DFT results

the reaction Co(acac)3* + H* → Co(acac)2* + Hacac* on Al/Co-terminated CoAl(110), Hacac: acetylacetone (enol), acac: acetylacetonate
functional: rev-vdW-DF2
remark: DFT didn't follow the whole path
Co-O distance in the transition state (breaking bond): 2.22 Å
O-H distance in the transition state (forming bond): 1.28 Å
magnitude of the transition state's imaginary frequency (rigid slab): 1259 cm-1
net Bader charge on the adsorbate in the transition state: -2.27 e
zero-point correction to the forward barrier: -0.05 eV